Simulation summary

With PET-OMat-S (machine-learned potential), we obtain for AlNbO4 (aluminum niobium oxide) (space group I-4m2, no. 119) (biaxially strained by +2% in the (001) plane, cell otherwise fixed) an E_strain of 12.43 meV per atom and a mean in-plane stress (negative in compression) of 8.014 GPa.
With HSE, we obtain for Sc3Rb2CuO6 (scandium rubidium copper oxide) (space group C2/m, no. 12) a cell volume per atom of 14.3 Å^3/atom.
Calculations on LiSc2TaO6 (lithium scandium tantalum oxide) (space group P2_1/c, no. 14) with GGA-PBEsol yield an E_form of -3.14 eV atom⁻¹.
With HSE06+D3(BJ), we obtain for NbOClBr2 (space group C2, no. 5) an E_form of -1.66 eV atom⁻¹.
With r²SCAN+rVV10+SOC, we obtain for NaYOsH6 (sodium yttrium osmium hydride) (space group F-43m, no. 216) a direction-averaged hole mass m_h (harmonic mean) of 4.578 m_e.
With LDA, we obtain for ZrInAl2 (space group P4/mmm) (remark: doubtful) an avg. Fermi velocity v_F of 6.179 10⁵ m/s.
With r²SCAN, we obtain for NbCu4 intermetallic (space group I4/m, no. 87) a theoretical energy band gap of 0.00 eV.
Calculations on CaAs2O6 (space group P-31m) with r²SCAN yield an ω_max(Γ) of the simulation cell of 758.0 cm^-1.
Calculations on antifluorite Li2Te (space group Fm-3m, no. 225) (biaxially strained by -1.5% in the (001) plane, cell otherwise fixed) with LC-ωPBE yield a lowest zone-centre optic mode frequency (negative when imaginary) of 281.8 cm^-1.
With PBEsol+D3, we obtain for Be2STe (space group I-42d) (+1.2% biaxial strain in the (001) plane) a theoretical E_g (direct) of 3.889 eV.
Calculations on Ca3NF3 (space group P2_1/m, no. 11) with HSE yield a theoretical E_g (direct) of 3.417 eV.
Calculations on NiTa2S6 (space group P42/mnm) with HSE yield an E_form of -0.76 eV atom⁻¹.
With MACE-MPA-0 (machine-learned potential), we obtain for CuPSe (space group Pmn2_1, no. 31) a Voigt–Reuss–Hill shear modulus of 21.73 GPa, an aggregate Young's modulus Y (VRH) of 57.80 GPa, a VRH Poisson's ratio of 0.330, a longitudinal sound speed in the polycrystalline material of 4.009 km/s, a speed of sound (shear waves, polycrystal) of 2.021 km/s and a Debye temperature from elastic constants of 257.2 K.
Calculations on LaZrSi (lanthanum zirconium silicide) (space group P4/nmm, no. 129) with HSE yield an electronic density of states near the Fermi level (within about 0.2 eV) of 1.039 states/eV per atom.
Calculations on Hf3Pd (space group P4/mmm) with GGA-PBEsol yield a cell volume per atom of 19.4 Å^3/atom.
With DD-r²SCANH, we obtain for H2InBr5 (space group P1, no. 1) (in the H2GaBr5 lattice) a theoretical energy band gap of 5.36 eV.